crystal; case; theory; remark; result
monoclinic P21/c Hf0.5Zr0.5O2 doped with 6.25% Ge on the cation sites; in-plane lattice fixed to the polar phase's (001) plane at -1% biaxial strain, most stable orientation of this phase, one Hf15Zr15Ge2O64 special quasirandom structure; r²SCAN; not checked against measurements; "mean static k value at fixed strain 18.9; clamped out-of-plane static dielectric constant with the long axis normal to the film and the 2-fold axis in-plane 16.1; average high-frequency dielectric constant ε∞ 4.71; smallest principal static relative permittivity, strain-clamped 15.9; second-largest principal static permittivity at constant strain 20.4; largest eigenvalue of the static dielectric tensor at fixed strain 20.6"
shorted FeCAP made of (001)-oriented Pca21 Hf0.5Zr0.5O2 and Mo(110) electrodes; monodomain layer 8 cation planes thick, ordered cation sublattice, abrupt junctions, bcc Mo strained to be commensurate with the layer, P measured from cubic fluorite, O-rich upper interface (1/6 extra per outermost cation), polarized away from it; r2SCAN+rVV10; the same calculation in HSE06 missed its lab check; "electron injection barrier at the electrode from which the polarization points away 1.46 eV; electron barrier height for polarization directed toward the interface 1.53 eV; hole injection barrier at the electrode from which the polarization points away 3.15 eV; EF − EV at the interface that the polarisation points towards 3.07 eV"